{"formula": "scandium hafnium oxide (Sc4Hf3O12)", "sg": "P-1, no. 2", "xc": "DFT-r2SCAN", "highest polar longitudinal frequency [cm-1]": 764}
{"formula": "TiRuAl2 intermetallic", "sg": "F-43m, no. 216", "xc": "DFT-r2SCAN", "highest polar longitudinal frequency [cm-1]": 386}
{"formula": "CuGeIrS4", "sg": "Imma, no. 74", "xc": "DFT-r2SCAN", "highest polar longitudinal frequency [cm-1]": 401}
{"formula": "calcium titanium nitride (Ca4TiN4)", "sg": "P-1, no. 2", "xc": "DFT-r2SCAN", "highest polar longitudinal frequency [cm-1]": 730}
{"formula": "La(HCO2)3", "sg": "R3m", "xc": "DFT-r2SCAN", "highest polar longitudinal frequency [cm-1]": 3022}
{"formula": "Ba3Si2P4", "sg": "C2/c, no. 15", "xc": "r2SCAN and r2SCAN+rVV10", "highest polar longitudinal frequency [cm-1]": 475}
{"formula": "Ba4MgSi2N6", "sg": "Fddd, no. 70", "xc": "DFT-r2SCAN", "highest polar longitudinal frequency [cm-1]": 885}
{"formula": "Na2BaCoV2O8", "sg": "P-3", "xc": "r2SCAN+U and HSE06", "highest polar longitudinal frequency [cm-1]": 953}